Relaxed structures from a DFT study of these cases:
- an O vacancy with added H near the interface of SiO2 on Si(001)
- an O vacancy near the interface of SiO2 on Si(001)

They can include metastable forms and reference structures, such as a clean host or a free molecule. Learned potentials proposed many of the starting structures, and made any amorphous part.

A periodic cell (H7O85Si166, net moment 1 μB), relaxed in HSE06:
258
Lattice="12.1738 0 0 0 12.1738 0 -0.3008 0.1299 29.8115" pbc="T T T"
O 0.972 8.327 0.03
O 5.982 6.081 0.128
Si 9.369 11.266 0.116
O 3.826 1.371 0.248
Si 2.467 8.954 0.413
O 10.435 10.126 0.512
Si 2.272 0.925 0.565
Si 4.486 5.564 0.636
Si 7.131 10.566 0.65
Si 5.305 1.912 0.716
Si 7.466 6.625 0.698
Si 11.727 7.688 0.652
Si 11.914 3.911 0.772
Si 9.567 3.299 0.928
O 9.856 0.341 1.001
Si 2.331 10.979 1.7
Si 3.523 7.342 1.836
Si 6.123 0.071 1.948
Si 10.915 9.442 1.942
Si 1.123 2.43 1.977
Si 12.103 5.878 2.006
Si 7.21 8.592 1.959
Si 4.822 3.739 2.066
Si 8.418 4.976 2.064
Si 9.661 1.398 2.235
Si 0.528 10.408 3.186
Si 4.182 11.549 3.164
Si 2.931 3.135 3.329
Si 1.774 6.636 3.275
Si 5.329 8.002 3.258
Si 6.641 4.278 3.421
Si 10.255 5.552 3.412
Si 9.049 9.086 3.351
Si 7.812 0.678 3.455
Si 11.586 1.768 3.463
Si 3.554 1.211 4.573
Si 1.133 8.539 4.561
Si 4.754 9.791 4.648
Si 10.882 3.666 4.705
Si 2.372 4.909 4.735
Si 5.994 6.169 4.657
Si 8.447 10.95 4.689
Si -0.043 12.097 4.74
Si 7.206 2.474 4.8
Si 9.658 7.337 4.783
Si 1.789 0.595 6.029
Si 5.337 1.818 6.033
Si 11.532 7.957 6.037
Si 2.935 9.139 5.993
Si 6.598 10.351 6.026
Si 9.068 3.06 6.088
Si 0.53 4.288 6.057
Si 4.207 5.513 6.057
Si 7.803 6.722 6.074
Si 10.268 11.541 6.061
Si 9.673 1.214 7.405
Si 1.152 2.437 7.379
Si 4.78 3.655 7.396
Si 8.432 4.887 7.424
Si -0.066 6.115 7.402
Si 3.568 7.333 7.397
Si 7.205 8.542 7.424
Si 10.884 9.74 7.431
Si 2.363 10.95 7.395
Si 5.986 12.175 7.389
Si 7.826 0.613 8.735
Si 11.501 1.835 8.748
Si 2.965 3.047 8.756
Si 6.604 4.251 8.77
Si 10.278 5.496 8.755
Si 1.756 6.694 8.765
Si 5.389 7.921 8.782
Si 9.048 9.122 8.78
Si 0.536 10.374 8.768
Si 4.176 11.552 8.765
Si 3.565 1.216 10.119
Si 7.235 2.427 10.113
Si 10.903 3.664 10.112
Si 2.374 4.859 10.129
Si 5.982 6.072 10.141
Si 9.645 7.278 10.136
Si 1.127 8.524 10.098
Si 4.787 9.745 10.136
Si 8.441 10.976 10.104
Si -0.07 12.206 10.124
Si 1.742 0.623 11.506
Si 5.404 1.821 11.461
Si 9.069 3.053 11.459
Si 0.57 4.222 11.489
Si 4.166 5.471 11.535
Si 7.822 6.647 11.501
Si 11.486 7.893 11.459
Si 2.944 9.113 11.456
Si 6.623 10.375 11.47
Si 10.265 11.599 11.458
Si 9.688 1.259 12.835
Si -0.022 6.062 12.8
Si 7.208 8.516 12.78
Si 10.842 9.739 12.761
Si 2.317 10.919 12.797
Si 6.015 12.2 12.843
Si 1.171 2.426 12.932
Si 4.812 3.615 12.86
Si 8.432 4.814 12.888
Si 3.517 7.325 12.869
Si 10.354 5.438 14.13
Si 5.387 7.954 14.141
Si 9.02 9.164 14.119
Si 0.481 10.267 14.13
Si 4.144 11.536 14.12
Si 7.852 0.711 14.19
Si 11.484 1.811 14.272
Si 3.05 2.993 14.29
Si 6.592 4.197 14.287
Si 1.719 6.669 14.277
Si 9.766 7.331 15.345
Si 6.023 6.163 15.472
Si 4.791 9.76 15.509
Si 8.387 11.012 15.455
Si -0.143 12.037 15.513
Si 3.589 1.082 15.614
Si 10.927 3.683 15.62
Si 2.521 4.876 15.608
Si 0.989 8.492 15.614
Si 7.166 2.367 15.767
Si 8.006 6.609 16.636
Si 2.857 9.325 16.767
Si 6.434 10.908 16.757
Si 10.249 11.237 16.846
Si 1.792 12.242 16.807
Si 8.906 3.566 16.89
Si 0.677 4.325 16.912
Si 5.532 1.023 16.993
Si 4.351 5.559 16.997
O 8.28 5.066 17.095
O 2.413 10.809 17.284
O 10.522 9.705 17.405
O 0.385 5.768 17.593
Si 11.777 8.659 17.6
H 4.838 4.333 17.693
O 7.892 7.647 17.886
H 10.02 12.145 18.001
O 1.038 3.308 18.131
O 3.128 8.404 18.108
O 1.297 0.724 18.213
O 6.877 10.16 18.16
O 9.288 3.2 18.439
H 0.542 9.375 18.516
Si 4.191 7.291 18.626
Si 11.645 6.552 18.677
Si 7.065 8.684 18.798
O 10.305 5.67 18.923
O 5.587 8.053 18.95
Si 1.588 2.084 19.018
Si 4.597 1.344 19.199
O 3.196 2.199 19.207
Si 9.715 4.3 19.563
O 4.309 12.038 19.831
O 0.317 6.586 20.058
O 3.738 6.737 20.105
O 5.601 2.153 20.179
O 7.881 8.86 20.181
O 0.781 2.013 20.418
O 10.862 3.59 20.425
O 8.456 4.719 20.456
H 2.102 11.054 20.611
O 6.106 5.776 20.77
O 10.544 1.011 21.048
O 7.953 1.467 21.061
Si 11.53 2.305 21.119
H 2.389 8.085 21.05
O 8.773 11.181 21.135
Si 3.436 11.422 21.077
Si 4.73 6.391 21.357
Si 6.527 2.062 21.498
Si 7.288 4.97 21.515
Si 8.119 9.75 21.513
Si 9.115 0.503 21.625
Si 0.492 7.094 21.575
O 1.676 8.182 21.685
O 4.159 10.123 21.71
O 11.285 7.786 22.025
O 6.736 3.556 22.072
O 3.334 0.385 22.226
O 5.064 7.735 22.178
O 6.687 9.894 22.232
O 4.042 5.256 22.266
O 0.762 5.813 22.536
O 5.837 1.141 22.646
O 9.123 9.067 22.557
Si 5.23 9.293 22.572
O 11.75 2.709 22.668
O 7.748 5.866 22.783
O 9.076 0.615 23.24
Si 4.315 1.182 23.222
O 3.857 2.723 23.178
O 9.918 4.581 23.186
Si 10.354 8.291 23.224
Si 3.866 4.281 23.539
Si 10.996 3.56 23.815
Si 8.938 5.675 23.861
Si 1.062 5.416 24.069
O 9.746 7.051 24.076
O 2.438 4.61 24.192
O 11.242 9.198 24.233
O 5.028 9.443 24.179
O 11.319 0.27 24.469
Si 9.877 0.98 24.585
O -0.092 4.425 24.636
O 5.027 4.551 24.64
O 4.237 0.498 24.695
O 10.152 2.562 24.76
O 1.136 6.75 24.962
O 1.702 12.014 24.987
O 4.8 7.081 25.143
O 8.397 5.144 25.278
Si 5.442 8.529 25.454
O 7.063 8.513 25.636
Si 0.226 12.179 25.624
Si 3.09 0.131 25.779
Si 4.938 5.634 25.838
Si 11.17 9.402 25.845
O 9.078 0.474 25.876
O 9.587 9.428 26.138
O -0.255 10.775 26.307
Si 1.127 7.405 26.435
O 2.266 8.551 26.493
O 0.32 1.328 26.594
O 11.876 8.159 26.62
Si 8.069 9.287 26.649
Si 7.746 5.1 26.748
O 3.677 5.23 26.741
O 6.27 5.746 26.729
O 3.315 11.033 26.744
O 2.912 1.417 26.754
O 7.471 10.784 26.814
O 4.814 9.009 26.871
O 7.465 3.584 27.21
Si 8.304 12.122 27.174
Si 3.321 9.504 27.257
Si 1.561 1.944 27.481
O 1.393 6.218 27.523
O 1.746 3.565 27.632
O 7.309 1.068 27.752
Si 2.479 5.023 27.79
O 8.712 5.916 27.763
O 8.155 8.504 28.058
Si 7.3 2.536 28.42
O 9.333 11.737 28.361
Si 8.73 7.177 28.809
O 3.01 9.391 28.845
O 1.283 1.232 28.91
H -0.164 4.27 29.173
H 6.034 10.476 29.226
O 5.908 2.59 29.26
O 3.163 5.206 29.251
O 10.258 7.439 29.345
O 8.564 2.834 29.372

A periodic cell (H7O85Si166, charge -1), relaxed in HSE06:
258
Lattice="12.1738 0 0 0 12.1738 0 -0.3008 0.1299 29.8115" pbc="T T T"
O 0.971 8.329 0.024
O 5.981 6.082 0.124
Si 9.367 11.269 0.113
O 3.826 1.373 0.242
Si 2.467 8.954 0.407
O 10.434 10.131 0.509
Si 2.272 0.926 0.563
Si 4.485 5.565 0.634
Si 7.129 10.568 0.649
Si 5.304 1.912 0.716
Si 7.464 6.626 0.698
Si 11.726 7.691 0.65
Si 11.912 3.912 0.771
Si 9.565 3.301 0.928
O 9.851 0.347 0.994
Si 2.33 10.979 1.697
Si 3.521 7.343 1.833
Si 6.122 0.072 1.948
Si 10.914 9.444 1.941
Si 1.121 2.431 1.976
Si 12.101 5.88 2.004
Si 7.209 8.593 1.958
Si 4.821 3.739 2.065
Si 8.416 4.977 2.064
Si 9.658 1.4 2.234
Si 0.527 10.408 3.184
Si 4.18 11.549 3.164
Si 2.93 3.135 3.329
Si 1.772 6.637 3.274
Si 5.327 8.002 3.257
Si 6.639 4.279 3.422
Si 10.254 5.553 3.412
Si 9.049 9.087 3.351
Si 7.811 0.679 3.456
Si 11.585 1.767 3.462
Si 3.552 1.211 4.575
Si 1.131 8.539 4.562
Si 4.751 9.79 4.648
Si 10.88 3.666 4.706
Si 2.37 4.909 4.736
Si 5.992 6.169 4.659
Si 8.446 10.95 4.69
Si -0.044 12.098 4.74
Si 7.204 2.474 4.802
Si 9.656 7.337 4.784
Si 1.787 0.595 6.032
Si 5.335 1.817 6.036
Si 11.529 7.957 6.039
Si 2.932 9.139 5.994
Si 6.596 10.349 6.026
Si 9.067 3.06 6.091
Si 0.527 4.288 6.06
Si 4.204 5.513 6.059
Si 7.801 6.722 6.076
Si 10.267 11.541 6.063
Si 9.672 1.213 7.409
Si 1.147 2.435 7.383
Si 4.776 3.655 7.399
Si 8.43 4.887 7.428
Si -0.07 6.114 7.405
Si 3.564 7.334 7.4
Si 7.204 8.543 7.427
Si 10.882 9.74 7.435
Si 2.36 10.95 7.398
Si 5.984 12.172 7.391
Si 7.825 0.609 8.737
Si 11.498 1.832 8.756
Si 2.959 3.049 8.762
Si 6.6 4.251 8.772
Si 10.275 5.497 8.761
Si 1.752 6.696 8.77
Si 5.385 7.921 8.784
Si 9.046 9.12 8.786
Si 0.533 10.373 8.773
Si 4.174 11.55 8.767
Si 3.561 1.214 10.12
Si 7.235 2.424 10.112
Si 10.899 3.663 10.118
Si 2.365 4.862 10.136
Si 5.98 6.074 10.144
Si 9.643 7.279 10.145
Si 1.12 8.524 10.105
Si 4.787 9.745 10.141
Si 8.441 10.974 10.111
Si -0.077 12.201 10.135
Si 1.74 0.621 11.51
Si 5.402 1.82 11.458
Si 9.062 3.054 11.462
Si 0.559 4.236 11.502
Si 4.16 5.476 11.537
Si 7.816 6.646 11.506
Si 11.483 7.896 11.473
Si 2.941 9.113 11.458
Si 6.625 10.366 11.476
Si 10.264 11.583 11.476
Si 9.686 1.257 12.834
Si -0.056 6.062 12.826
Si 7.223 8.519 12.794
Si 10.815 9.72 12.796
Si 2.31 10.917 12.804
Si 6.016 12.199 12.84
Si 1.167 2.431 12.929
Si 4.811 3.616 12.855
Si 8.441 4.815 12.89
Si 3.505 7.327 12.875
Si 5.388 7.95 14.128
Si 0.477 10.256 14.139
Si 4.147 11.534 14.119
Si 7.855 0.7 14.191
Si 10.297 5.513 14.167
Si 9.027 9.069 14.178
Si 11.482 1.821 14.272
Si 3.049 2.999 14.283
Si 6.591 4.204 14.273
Si 1.702 6.68 14.283
Si 8.413 10.989 15.435
Si 6.054 6.174 15.466
Si 9.972 7.392 15.527
Si 4.824 9.764 15.503
Si -0.131 12.044 15.506
Si 3.596 1.091 15.607
Si 10.924 3.714 15.591
Si 2.525 4.885 15.601
Si 1.022 8.506 15.645
Si 7.178 2.376 15.755
Si 8.072 6.638 16.567
Si 6.466 10.915 16.742
Si 2.895 9.338 16.755
Si 10.258 11.265 16.841
Si 1.806 12.242 16.8
Si 8.916 3.59 16.872
Si 0.676 4.324 16.894
Si 5.547 1.026 16.976
Si 4.368 5.572 16.973
O 8.286 5.082 17.073
O 2.455 10.825 17.277
O 10.537 9.764 17.451
O 0.414 5.752 17.609
Si 11.767 8.664 17.568
H 4.842 4.346 17.683
O 7.874 7.651 17.846
H 10.007 12.218 17.956
O 1.034 3.285 18.101
O 3.156 8.424 18.108
O 1.31 0.707 18.217
O 6.872 10.165 18.159
O 9.294 3.222 18.427
H 0.497 9.403 18.52
Si 4.207 7.295 18.611
Si 11.665 6.577 18.653
Si 7.073 8.68 18.772
O 10.326 5.69 18.931
Si 1.591 2.079 19
O 5.598 8.052 18.975
Si 4.605 1.35 19.178
O 3.199 2.2 19.202
Si 9.727 4.321 19.547
O 4.325 12.046 19.827
O 0.334 6.603 20.049
O 3.741 6.725 20.086
O 5.6 2.161 20.172
O 7.899 8.855 20.158
O 0.784 2.018 20.405
O 10.86 3.595 20.421
O 8.47 4.73 20.456
H 2.111 11.057 20.595
O 6.11 5.771 20.769
O 10.547 1.013 21.043
H 2.362 8.141 21.024
O 7.953 1.46 21.053
Si 11.532 2.31 21.102
O 8.781 11.177 21.13
Si 3.445 11.426 21.06
Si 4.728 6.389 21.337
Si 6.529 2.064 21.485
Si 7.297 4.971 21.506
Si 8.127 9.741 21.488
Si 9.119 0.5 21.611
Si 0.502 7.09 21.564
O 1.697 8.163 21.715
O 4.164 10.125 21.7
O 11.296 7.778 22.03
O 6.749 3.554 22.066
O 3.337 0.38 22.221
O 5.06 7.728 22.171
O 6.695 9.881 22.213
O 4.043 5.254 22.256
O 0.762 5.804 22.529
O 9.128 9.062 22.544
O 5.84 1.147 22.64
Si 5.236 9.286 22.551
O 11.753 2.706 22.657
O 7.749 5.864 22.784
O 9.078 0.613 23.23
Si 4.317 1.181 23.211
O 3.854 2.721 23.178
O 9.925 4.585 23.185
Si 10.356 8.289 23.215
Si 3.869 4.282 23.528
Si 11.003 3.558 23.803
Si 8.941 5.676 23.856
Si 1.065 5.413 24.058
O 9.745 7.054 24.077
O 2.446 4.616 24.191
O 11.236 9.201 24.229
O 5.038 9.443 24.162
O 11.319 0.268 24.464
Si 9.877 0.98 24.574
O -0.084 4.416 24.63
O 5.029 4.552 24.632
O 4.239 0.498 24.688
O 10.156 2.56 24.75
O 1.132 6.746 24.955
O 1.702 12.015 24.981
O 4.8 7.083 25.137
O 8.404 5.143 25.276
Si 5.443 8.532 25.44
O 7.064 8.515 25.631
Si 0.226 12.178 25.618
Si 3.091 0.132 25.769
Si 4.94 5.634 25.828
Si 11.17 9.402 25.839
O 9.08 0.475 25.869
O 9.588 9.429 26.143
O -0.253 10.774 26.303
Si 1.127 7.404 26.425
O 2.267 8.55 26.483
O 0.322 1.327 26.59
O 11.877 8.16 26.614
Si 8.068 9.289 26.646
O 2.913 1.416 26.747
Si 7.748 5.102 26.743
O 3.682 5.231 26.736
O 6.272 5.748 26.719
O 3.311 11.034 26.737
O 7.471 10.787 26.809
O 4.814 9.013 26.857
O 7.463 3.588 27.209
Si 3.32 9.504 27.248
Si 8.306 12.125 27.168
Si 1.563 1.944 27.475
O 1.397 6.218 27.516
O 1.749 3.565 27.625
O 7.312 1.072 27.745
Si 2.482 5.024 27.783
O 8.71 5.92 27.761
O 8.149 8.505 28.056
Si 7.301 2.538 28.417
O 9.332 11.738 28.357
Si 8.727 7.18 28.809
O 3.008 9.388 28.835
O 1.285 1.233 28.904
H -0.167 4.27 29.171
O 3.165 5.206 29.245
H 6.034 10.479 29.224
O 5.908 2.588 29.257
O 10.256 7.443 29.34
O 8.565 2.837 29.369

A periodic cell (H7O85Si166, charge -1), relaxed in HSE06:
258
Lattice="12.1738 0 0 0 12.1738 0 -0.3008 0.1299 29.8115" pbc="T T T"
O 0.966 8.328 0.029
O 5.978 6.081 0.126
Si 9.37 11.266 0.124
O 3.827 1.374 0.247
Si 2.462 8.953 0.406
O 10.434 10.123 0.513
Si 2.274 0.924 0.563
Si 4.483 5.563 0.634
Si 5.306 1.916 0.716
Si 7.464 6.623 0.693
Si 11.723 7.688 0.652
Si 7.13 10.569 0.652
Si 11.913 3.913 0.768
Si 9.566 3.299 0.929
O 9.86 0.337 1.013
Si 2.331 10.979 1.698
Si 3.521 7.345 1.831
Si 6.123 0.076 1.949
Si 10.914 9.441 1.946
Si 1.122 2.432 1.972
Si 12.101 5.878 2.005
Si 7.21 8.592 1.954
Si 4.822 3.742 2.068
Si 8.416 4.977 2.063
Si 9.661 1.402 2.239
Si 0.526 10.413 3.185
Si 4.18 11.555 3.163
Si 2.928 3.14 3.328
Si 1.771 6.642 3.273
Si 5.327 8.009 3.254
Si 6.639 4.285 3.421
Si 10.252 5.557 3.41
Si 9.045 9.092 3.351
Si 7.81 0.686 3.457
Si 11.588 1.775 3.463
Si 3.55 1.217 4.573
Si 1.131 8.545 4.562
Si 4.753 9.799 4.646
Si 10.881 3.673 4.705
Si 2.369 4.915 4.734
Si 5.993 6.178 4.655
Si 8.444 10.957 4.689
Si -0.046 12.104 4.74
Si 7.203 2.482 4.801
Si 9.656 7.343 4.782
Si 1.784 0.604 6.03
Si 5.333 1.829 6.033
Si 11.527 7.967 6.037
Si 2.932 9.15 5.992
Si 6.595 10.362 6.027
Si 9.067 3.068 6.087
Si 0.525 4.299 6.058
Si 4.204 5.525 6.053
Si 7.801 6.731 6.073
Si 10.263 11.551 6.063
Si 9.667 1.225 7.409
Si 1.145 2.447 7.38
Si 4.777 3.67 7.393
Si 8.431 4.895 7.423
Si -0.073 6.126 7.403
Si 3.566 7.344 7.394
Si 7.205 8.554 7.423
Si 10.88 9.75 7.433
Si 2.358 10.961 7.395
Si 5.984 12.189 7.391
Si 7.82 0.63 8.743
Si 11.494 1.849 8.752
Si 2.96 3.067 8.752
Si 6.603 4.26 8.766
Si 10.271 5.51 8.759
Si 1.751 6.711 8.762
Si 5.389 7.929 8.778
Si 9.044 9.137 8.784
Si 0.53 10.388 8.77
Si 4.171 11.568 8.761
Si -0.077 0.047 10.129
Si 3.562 1.238 10.111
Si 7.228 2.446 10.125
Si 10.895 3.679 10.118
Si 2.364 4.879 10.126
Si 5.987 6.08 10.135
Si 9.635 7.293 10.142
Si 1.118 8.536 10.098
Si 4.786 9.758 10.123
Si 8.439 10.993 10.111
Si 2.945 9.129 11.44
Si 1.739 0.658 11.495
Si 5.392 1.835 11.47
Si 9.059 3.081 11.474
Si 0.56 4.253 11.493
Si 4.168 5.481 11.518
Si 7.813 6.662 11.512
Si 11.476 7.908 11.464
Si 6.614 10.384 11.465
Si 10.261 11.618 11.473
Si 9.688 1.289 12.848
Si -0.04 6.083 12.818
Si 3.528 7.335 12.839
Si 7.194 8.538 12.788
Si 10.831 9.749 12.772
Si 2.326 10.952 12.763
Si 6.014 12.206 12.842
Si 1.162 2.459 12.931
Si 4.785 3.631 12.864
Si 8.439 4.842 12.914
Si 5.366 7.974 14.146
Si 9.001 9.154 14.127
Si 0.505 10.297 14.087
Si 4.14 11.545 14.115
Si 7.852 0.711 14.19
Si 10.344 5.475 14.183
Si 1.743 6.691 14.239
Si 11.478 1.881 14.285
Si 3.022 3.025 14.313
Si 6.569 4.213 14.274
Si 9.779 7.371 15.43
Si 5.983 6.168 15.469
Si 1.028 8.517 15.544
Si 4.76 9.777 15.531
Si 8.408 11.016 15.465
Si -0.13 12.081 15.451
Si 3.58 1.089 15.605
Si 2.453 4.906 15.633
Si 7.144 2.376 15.739
Si 10.923 3.73 15.693
Si 7.963 6.594 16.618
Si 6.438 10.914 16.749
Si 1.769 0.094 16.787
Si 2.809 9.348 16.798
Si 10.32 11.249 16.814
Si 8.86 3.554 16.892
Si 5.526 1.03 16.976
Si 0.631 4.473 17.034
Si 4.301 5.581 16.98
Si 11.336 8.255 16.994
O 8.223 5.051 17.099
O 2.321 10.821 17.317
O 10.756 9.774 17.368
O 0.388 5.933 17.639
H 4.791 4.361 17.688
O 7.852 7.642 17.868
H 10.077 12.144 17.974
O 3.083 8.433 18.141
O 1.269 0.821 18.152
O 1.05 3.419 18.219
O 6.867 10.161 18.155
O 9.133 3.083 18.436
Si 4.148 7.299 18.618
O 10.464 5.326 18.743
Si 11.471 6.671 18.808
Si 7.03 8.676 18.783
O 5.545 8.066 18.925
Si 1.585 2.136 19.02
Si 4.599 1.342 19.185
O 3.2 2.2 19.22
Si 9.702 4.171 19.519
H 10.493 7.516 19.6
O 4.308 12.028 19.805
O 0.434 6.56 20.034
O 3.749 6.711 20.099
O 5.628 2.116 20.171
O 7.816 8.834 20.182
O 0.788 1.971 20.423
O 8.496 4.752 20.417
O 10.74 3.394 20.456
H 2.129 11.014 20.627
O 6.128 5.769 20.766
H 2.42 8.084 21.048
O 10.599 0.861 21.12
O 7.998 1.431 21.067
Si 11.533 2.197 21.14
Si 3.466 11.403 21.064
O 8.749 11.128 21.155
Si 4.743 6.369 21.345
Si 6.568 2.04 21.48
Si 7.33 4.965 21.481
Si 8.128 9.682 21.518
Si 9.127 0.434 21.647
Si 0.568 7.026 21.553
O 1.765 8.101 21.748
O 4.223 10.12 21.692
O 6.786 3.54 22.032
O 11.387 7.711 22.092
O 3.369 0.366 22.216
O 5.064 7.707 22.184
O 4.07 5.227 22.263
O 6.732 9.819 22.311
O 0.826 5.728 22.516
O 9.179 8.986 22.502
O 5.871 1.136 22.644
Si 5.247 9.259 22.581
O 11.772 2.646 22.678
O 7.783 5.839 22.773
Si 4.347 1.165 23.211
O 3.881 2.703 23.183
O 9.958 4.559 23.187
Si 10.402 8.241 23.215
O 9.059 0.567 23.264
Si 3.898 4.263 23.54
Si 11.025 3.523 23.808
Si 8.969 5.65 23.851
Si 1.095 5.373 24.055
O 9.768 7.027 24.093
O 2.486 4.596 24.226
O 11.235 9.194 24.236
O 5.003 9.42 24.185
O 11.314 0.24 24.478
Si 9.876 0.958 24.59
O -0.05 4.371 24.631
O 5.063 4.53 24.641
O 4.253 0.478 24.686
O 10.161 2.538 24.754
O 1.134 6.717 24.945
O 1.707 12.002 24.976
O 4.808 7.059 25.154
O 8.419 5.117 25.271
Si 5.439 8.513 25.455
O 7.062 8.512 25.632
Si 0.233 12.156 25.621
Si 3.099 0.115 25.762
Si 4.962 5.61 25.839
Si 11.175 9.385 25.842
O 9.083 0.473 25.894
O 9.595 9.421 26.159
O -0.238 10.752 26.312
Si 1.132 7.38 26.41
O 2.27 8.53 26.476
O 0.33 1.307 26.591
O 11.883 8.136 26.611
Si 8.071 9.278 26.647
O 2.922 1.396 26.745
Si 7.769 5.083 26.738
O 6.296 5.735 26.727
O 3.316 11.014 26.728
O 3.712 5.198 26.755
O 7.474 10.775 26.823
O 4.814 8.989 26.877
O 7.479 3.569 27.207
Si 3.317 9.486 27.244
Si 8.304 12.115 27.183
Si 1.572 1.926 27.471
O 1.411 6.197 27.504
O 1.761 3.546 27.628
O 7.303 1.056 27.764
Si 2.494 5.004 27.782
O 8.729 5.901 27.761
O 8.145 8.487 28.054
Si 7.302 2.53 28.42
O 9.334 11.737 28.371
Si 8.73 7.165 28.803
O 2.997 9.385 28.832
O 1.291 1.219 28.904
H -0.166 4.274 29.169
H 6.037 10.484 29.225
O 5.908 2.595 29.259
O 3.16 5.198 29.253
O 10.255 7.438 29.345
O 8.564 2.825 29.377
